First-principles data

GdBi2O4Cl (space group P4/mmm, tetragonal); DFT (PBE); D_calc: 7.98 g/cc; energy relative to the most stable decomposition products: -64 meV/atom; E_coh: 4.83 eV per atom
LiGaTe2 (lithium gallium telluride) (space group Pna2_1, orthorhombic); r2SCAN+D4; net spin moment: 0.0 Bohr magnetons per atom